optB88-vdW//rev-vdW-DF2 predicts that OBO* → BO* + O* on Ru(10-15) (remark: the same calculation in rev-vdW-DF2 missed its lab check) has an activation barrier from the adsorbed reactant of 1.13 eV.
transition-state theory on r²SCAN+rVV10 with PBEsol's prefactor gives a single Rh adatom at an A-type step on Rh(111) with 50% In in the edge row, at every other site (remark: this method missed its lab check on barriers; the program warned about an electronic state; the slab's magnetism may be an artefact; the added element's arrangement is assumed) a rate per path of descending the step by a hop (25 °C) of 0.0019 s⁻¹, a rate per path of descending the step by a hop (100 °C) of 1.9 s⁻¹, a rate per path of descending the step by a hop (250 °C) of 5200 s⁻¹ and a rate per path of descending the step by a hop (400 °C) of 420000 s⁻¹.
r²SCAN ΔSCF predicts that an In atom (with a share of the trapped electrons; neighbours O at 2.05, 2.12, 2.17 and 2.18 Å; nearest metal In at 3.05 Å; 4.28 Å from the defect) at interstitial H (charge -1; as a hydroxyl; nearest metals Zn at 2.3 Å, In at 2.5 Å, In at 2.6 Å, In at 2.7 Å and In at 2.9 Å) in amorphous InGaZnO4 generated with a cooling rate of 270 K/ps (remark: not checked against measurements; a learned potential made the glass; metals trap two of the electrons, and in HSE06 such forms are almost never as stable as charge +1; without the cell's charged background, about 0.2 eV higher per unit of positive charge) has a core-level In 3d binding-energy shift (relative to its element's mean in the defect-free film) of -0.34 eV.
DFT-r2SCAN gives Cd on Al's site in wurtzite AlN in P63mc (charge -1) a displacement of Cd from the lattice site of 0.04 Å.
PBEsol on rescaled r²SCAN geometries gives O trapped at a vacancy in W in Pm-3n (the lowest of the inequivalent W sites, O next to 4 W, including the vacancy's formation, O taken from H2O with release of H2) (remark: not checked against measurements) a solution energy (without zero-point energy) of 4.21 eV and a solution energy (with zero-point energy from r2SCAN) of 3.99 eV.
DFT (LDA) predicts that polar orthorhombic (Pca21) HfO2 with Y on 12.5% of the cation sites, Si on 6.25% of the cation sites and compensating vacancies on 3.12% of the O sites (stress-free, one quasi-random Hf26Y4Si2O62 cell, single domain, axis 1 the long one and 3 along the polarization as counted from fluorite) (remark: not checked against measurements; functionals disagree widely) has a piezoelectric constant e33 of -1.41 C/m².
PBE0-D3(BJ) on r²SCAN+rVV10 geometries predicts that the reaction Si-N + H2O → Si-OH + H-N of one molecule with one Si-N bond in non-crystalline Si4O5N2 (single bond of length 1.75 Å chosen for a low saddle-point energy, nearest neighbours 2 O and 2 N for the attacked Si and 3 Si for the leaving N, angles to the bond at the latter 115° and 129°) (remark: a learned potential made the glass; the attacked bond doesn't fully break) has a theoretical gap of the cell at Γ (at the transition state) of 6.68 eV and a theoretical gap of the cell at Γ (in the product) of 6.65 eV.
r²SCAN+rVV10 predicts that a C atom (in CH3Al; bonded to 3 H and Al) of reacted AlMe3 (split into CH3Al (on F) and C2H6 (with no bond to the surface)) on monoclinic HfO2(-111) fluorinated to 18.3 F atoms/nm² (adsorption density 0.76 nm⁻²) (remark: the surface is metastable, as it has a lower form; other products may be lower) has a bond length C-H of 1.09 Å, a bond length C-Al of 1.91 Å and a height above the adsorbate-free surface's top heavy atom of 2.5 Å.
DFT-HSE06 gives Rh_Si in c-Si (μi = μi(pure element) for every species) (remark: a hybrid suits this metal reservoir poorly; not checked against measurements) a formation energy with Fermi level in mid gap of 0.49 eV, a most stable charge with Fermi level in mid gap of 0.00 e, a formation energy with Fermi level at valence band top (charge +1) of -0.04 eV and a formation energy with Fermi level at valence band top (charge 0) of 0.49 eV.
LAK on r²SCAN geometries gives an H atom (of a hydroxyl; nearest O at 0.968 and 2.18 Å; its O has Zn at 1.98 Å (which has 4 O), Zn at 2.15 Å (5 O), In at 2.30 Å (5 O)) at interstitial H (charge -1; as a hydroxyl; nearest metals Zn at 2.3 Å, Zn at 2.5 Å, In at 2.7 Å, In at 2.9 Å and In at 2.9 Å) in amorphous In-Zn mixed oxide with a molar In-to-Zn ratio of 2:1 (remark: such values missed their lab check, which had only other elements; a learned potential made the glass; it may ionize in a larger cell; metals trap two of the electrons, and in HSE06 such forms are almost never as stable as charge +1; includes a lasting rearrangement of the glass) a quadrupole coupling C_Q of ²H of 0.293 MHz and a field-gradient asymmetry η of 0.01.
DFT-r2SCAN gives H_i-V_Ga in alpha-GaN (charge -2, atom: N with 3 Ga at 1.86 Å, 2.1 Å from the defect) a Bader charge of N (ground state) of -1.59 e and a change in the Bader charge of N (from the perfect crystal) of 0.02 e.
r²SCAN+rVV10//rev-vdW-DF2 predicts that the reaction Sc(MeCp)* → Sc(cyclo[C(CH2)CHCHCHCH])* + H* on Al/Sc-terminated Al3Sc(111) (remark: this method puts whole depositions too far uphill) has a reaction energy (each species adsorbed separately) of 0.19 eV.